First-principles data

wurtzite aluminum nitride, B(Al)-Si(Al) pair, in its lowest form at each charge; HSE06 (remark: not checked against measurements); P_min (q = 0), lowest principal value of the elastic dipole tensor Pij (P > 0 for expansion): -16.0 eV; intermediate principal elastic dipole component, charge 0 (sign convention: positive = expansive): -13.1 eV; largest principal value of the elastic dipole tensor in charge state 0 (positive for lattice expansion): -1.1 eV
wurtzite zinc oxide, Ga(Zn), in its lowest form at each charge; r2SCAN (remark: not checked against measurements); lowest principal value of the elastic dipole tensor for q = +1, EF = E_VBM (positive = expansive): 0.8 eV; intermediate principal component of the defect elastic dipole in charge state +1, Fermi energy at the valence-band maximum, positive for a defect that expands the host: 1.8 eV; elastic dipole tensor, max. principal value (q = +1, EF at VBM, > 0 for expansion): 1.8 eV
ordered Hf0.5Zr0.5O2 (Pc), Al(Hf)-F(O) pair, an ordered alloy, in its lowest form at each charge; DD-r2SCAN (remark: not checked against measurements); P_min (q = 0), lowest principal value of the elastic dipole tensor Pij (P > 0 for expansion): -7.5 eV; intermediate principal elastic dipole component, charge 0 (sign convention: positive = expansive): -4.1 eV; largest principal value of the elastic dipole tensor in charge state 0 (positive for lattice expansion): 2.4 eV
magnesium oxide (Fm-3m), H(i)-H(i) pair, in its lowest form at each charge; HSEsol (remark: not checked against measurements); P_min (q = 0), lowest principal value of the elastic dipole tensor Pij (P > 0 for expansion): 11.5 eV; intermediate principal elastic dipole component, charge 0 (sign convention: positive = expansive): 11.5 eV; largest principal value of the elastic dipole tensor in charge state 0 (positive for lattice expansion): 18.4 eV
α-alumina (R-3c), Hf(Al), in its lowest form at each charge; r2SCAN (remark: not checked against measurements); lowest principal value of the elastic dipole tensor for q = +1, EF = E_VBM (positive = expansive): 14.7 eV; intermediate principal component of the defect elastic dipole in charge state +1, Fermi energy at the valence-band maximum, positive for a defect that expands the host: 14.7 eV; elastic dipole tensor, max. principal value (q = +1, EF at VBM, > 0 for expansion): 19.3 eV
monoclinic HfO2 (P21/c), F on O's site next to Si on Hf's site, in its lowest form at each charge; HSE06 (remark: the supercell may bias an open shell's anisotropy; not checked against measurements); P_min (q = 0), lowest principal value of the elastic dipole tensor Pij (P > 0 for expansion): -2.1 eV; intermediate principal elastic dipole component, charge 0 (sign convention: positive = expansive): 1.6 eV; largest principal value of the elastic dipole tensor in charge state 0 (positive for lattice expansion): 4.6 eV
4H-SiC (P63mc), interstitial Ta, in its lowest form at each charge; HSE06 (remark: not checked against measurements); lowest principal value of the elastic dipole tensor for q = +2, EF = E_VBM (positive = expansive): 24.0 eV; intermediate principal component of the defect elastic dipole in charge state +2, Fermi energy at the valence-band maximum, positive for a defect that expands the host: 26.5 eV; elastic dipole tensor, max. principal value (q = +2, EF at VBM, > 0 for expansion): 27.2 eV
hexagonal lanthanum oxide (P-3m1), Ga(i), in the lowest form on its migration path; HSE06 (remark: a rival form or path lies close; not checked against measurements); lowest principal value of the elastic dipole tensor for q = +1, EF = E_VBM (positive = expansive): 9.1 eV; intermediate principal component of the defect elastic dipole in charge state +1, Fermi energy at the valence-band maximum, positive for a defect that expands the host: 9.5 eV; elastic dipole tensor, max. principal value (q = +1, EF at VBM, > 0 for expansion): 18.0 eV
disilicon dinitride oxide (Cmc21), F(O)-V(Si) pair, in its lowest form at each charge; HSE06 (remark: the supercell may bias an open shell's anisotropy; not checked against measurements); lowest principal value of the elastic dipole tensor for q = -1, EF = E_VBM (positive = expansive): 1.8 eV; intermediate principal component of the defect elastic dipole in charge state -1, Fermi energy at the valence-band maximum, positive for a defect that expands the host: 4.2 eV; elastic dipole tensor, max. principal value (q = -1, EF at VBM, > 0 for expansion): 8.6 eV
silicon-I, As(Si)-As(Si) pair, in its lowest form at each charge; HSEsol (remark: the pair may not be bound); lowest principal value of the elastic dipole tensor for q = +1, EF = E_VBM (positive = expansive): 0.5 eV; intermediate principal component of the defect elastic dipole in charge state +1, Fermi energy at the valence-band maximum, positive for a defect that expands the host: 0.5 eV; elastic dipole tensor, max. principal value (q = +1, EF at VBM, > 0 for expansion): 9.2 eV
diamond-cubic germanium (Fd-3m), Hf(i), in the lowest form on its migration path; PBEsol (remark: the same calculation in r2SCAN missed its lab check); lowest principal value of the elastic dipole tensor for q = +2, EF = E_VBM (positive = expansive): 9.6 eV; intermediate principal component of the defect elastic dipole in charge state +2, Fermi energy at the valence-band maximum, positive for a defect that expands the host: 9.6 eV; elastic dipole tensor, max. principal value (q = +2, EF at VBM, > 0 for expansion): 13.8 eV
α-titanium, Nb(Ti); RPBE (remark: the same calculation in PBEsol missed its lab check); P_min, lowest principal value of the elastic dipole tensor Pij (P > 0 for expansion): 0.3 eV; middle principal value of the elastic dipole tensor Pij (positive = expands the crystal): 0.3 eV; maximum eigenvalue of the elastic dipole tensor Pij (positive = expansive): 1.6 eV
beta-silicon nitride, Si(N)-V(N) pair, in its lowest form at each charge; r2SCAN (remark: not checked against measurements); P_min (q = 0), lowest principal value of the elastic dipole tensor Pij (P > 0 for expansion): -2.5 eV; intermediate principal elastic dipole component, charge 0 (sign convention: positive = expansive): 22.2 eV; largest principal value of the elastic dipole tensor in charge state 0 (positive for lattice expansion): 37.5 eV
zinc-blende gallium phosphide, Ge(Ga)-V(Ga) pair, in the lowest form on its migration path; r2SCAN (remark: not checked against measurements); lowest principal value of the elastic dipole tensor for q = -2, EF = E_VBM (positive = expansive): -7.4 eV; intermediate principal component of the defect elastic dipole in charge state -2, Fermi energy at the valence-band maximum, positive for a defect that expands the host: -7.1 eV; elastic dipole tensor, max. principal value (q = -2, EF at VBM, > 0 for expansion): -6.7 eV
quartz (silica) (P3221), B(Si)-V(O) pair, in its lowest form at each charge; r2SCAN (remark: not checked against measurements); lowest principal value of the elastic dipole tensor for q = +1, EF = E_VBM (positive = expansive): -6.8 eV; intermediate principal component of the defect elastic dipole in charge state +1, Fermi energy at the valence-band maximum, positive for a defect that expands the host: -2.8 eV; elastic dipole tensor, max. principal value (q = +1, EF at VBM, > 0 for expansion): 3.7 eV
zinc-blende aluminum arsenide (F-43m), H(i), in its lowest form at each charge; HSE06 (remark: not checked against measurements); lowest principal value of the elastic dipole tensor for q = +1, EF = E_VBM (positive = expansive): 3.9 eV; intermediate principal component of the defect elastic dipole in charge state +1, Fermi energy at the valence-band maximum, positive for a defect that expands the host: 3.9 eV; elastic dipole tensor, max. principal value (q = +1, EF at VBM, > 0 for expansion): 7.2 eV
cuprite cuprous oxide, Li(i), in the lowest form on its migration path; PBEsol (remark: not checked against measurements); lowest principal value of the elastic dipole tensor for q = +1, EF = E_VBM (positive = expansive): -9.2 eV; intermediate principal component of the defect elastic dipole in charge state +1, Fermi energy at the valence-band maximum, positive for a defect that expands the host: -8.4 eV; elastic dipole tensor, max. principal value (q = +1, EF at VBM, > 0 for expansion): -5.7 eV
wurtzite gallium nitride (P63mc), Mo(i), in its lowest form at each charge; HSE06 (remark: not checked against measurements); lowest principal value of the elastic dipole tensor for q = +3, EF = E_VBM (positive = expansive): 15.9 eV; intermediate principal component of the defect elastic dipole in charge state +3, Fermi energy at the valence-band maximum, positive for a defect that expands the host: 26.6 eV; elastic dipole tensor, max. principal value (q = +3, EF at VBM, > 0 for expansion): 28.0 eV
monoclinic ZrO2 (P21/c), Sb on Zr's site, in its lowest form at each charge; r2SCAN (remark: not checked against measurements); lowest principal value of the elastic dipole tensor for q = +1, EF = E_VBM (positive = expansive): -8.0 eV; intermediate principal component of the defect elastic dipole in charge state +1, Fermi energy at the valence-band maximum, positive for a defect that expands the host: -1.4 eV; elastic dipole tensor, max. principal value (q = +1, EF at VBM, > 0 for expansion): 5.6 eV
B31 nickel monosilicide, Ru(Ni)-V(Ni) pair, in the lowest form on its migration path; PBEsol (remark: a rival form or path lies close; not checked against measurements); P_min, lowest principal value of the elastic dipole tensor Pij (P > 0 for expansion): -2.5 eV; middle principal value of the elastic dipole tensor Pij (positive = expands the crystal): 0.4 eV; maximum eigenvalue of the elastic dipole tensor Pij (positive = expansive): 2.8 eV
zinc-blende indium phosphide (F-43m), O(P)-V(In) pair, in its lowest form at each charge; DD-r2SCAN; lowest principal value of the elastic dipole tensor for q = -1, EF = E_VBM (positive = expansive): -17.3 eV; intermediate principal component of the defect elastic dipole in charge state -1, Fermi energy at the valence-band maximum, positive for a defect that expands the host: -13.8 eV; elastic dipole tensor, max. principal value (q = -1, EF at VBM, > 0 for expansion): -6.4 eV
fluorite-type cobalt disilicide (Fm-3m), Zr(Co); r2SCAN (remark: not checked against measurements); P_min, lowest principal value of the elastic dipole tensor Pij (P > 0 for expansion): 9.5 eV; middle principal value of the elastic dipole tensor Pij (positive = expands the crystal): 27.7 eV; maximum eigenvalue of the elastic dipole tensor Pij (positive = expansive): 27.7 eV
zinc-blende SiGe (F-43m), Y on Si's site, an ordered alloy, in its lowest form at each charge; r2SCAN (remark: not checked against measurements); P_min (q = 0), lowest principal value of the elastic dipole tensor Pij (P > 0 for expansion): 9.1 eV; intermediate principal elastic dipole component, charge 0 (sign convention: positive = expansive): 9.4 eV; largest principal value of the elastic dipole tensor in charge state 0 (positive for lattice expansion): 9.4 eV
c-indium oxide, Pt(In), in its lowest form at each charge; DD-r2SCAN (remark: not checked against measurements); lowest principal value of the elastic dipole tensor for q = +1, EF = E_VBM (positive = expansive): -6.4 eV; intermediate principal component of the defect elastic dipole in charge state +1, Fermi energy at the valence-band maximum, positive for a defect that expands the host: -6.4 eV; elastic dipole tensor, max. principal value (q = +1, EF at VBM, > 0 for expansion): -6.1 eV